{"formula": "alpha-quartz SiO2", "sg": "P3221", "case": "Sn on Si's site next to interstitial O, charge 0", "xc": "r²SCAN", "remark": "such values missed their lab check", "Si 2p XPS binding energy shift from the pristine host (initial-state approximation, one atom 3.0 Å away from the defect center) [eV]": -0.21, "O 1s XPS binding energy shift from the pristine host (initial-state approximation, one atom 3.0 Å away from the defect center) [eV]": -0.11, "O 1s XPS binding energy shift from the pristine host (initial-state approximation, one atom 3.1 Å away from the defect center) [eV]": -0.07, "O 1s XPS binding energy shift from the pristine host (initial-state approximation, one atom 3.2 Å away from the defect center) [eV]": 0.27, "O 1s XPS binding energy shift from the pristine host (initial-state approximation, one atom 3.5 Å away from the defect center) [eV]": 0.15, "Si 2p XPS binding energy shift from the pristine host (initial-state approximation, one atom 3.6 Å away from the defect center) [eV]": -0.01}